DFT results

A neutral Se vacancy in PtSSe (C2/m) (36-atom cell, from the pure elements) was studied in PBE+D3(BJ), where its E_f equals 2.0 eV. ordered Ge0.5Si0.5O2(010) (P21/c, No. 14) (6.6 Å thick film) was studied in HSE06@PBE, where its EA equals 5.2 eV. Within HSE06@PBE, zinc-blende cadmium(II) selenide is found to have a theoretical E_g (direct) of 1.237 eV. Measurements on it find a band gap of 1.7 eV (sphalerite, 300 K, direct). Th3Ge2(101) (P4/mbm, No. 127) (5.5 Å thick film) was studied in r²SCAN, where its surface energy equals 1.5 J/m^2.